Crystal & Space group & System & Functional & Cell volume per atom [A^3/atom] \\
\hline
GeSi$_{3}$O$_{8}$ & C2/m & (001) in-plane biaxial strain of -1.6% & PBEsol & 8 \\
YPdSn & F-43m & - & PBEsol & 23 \\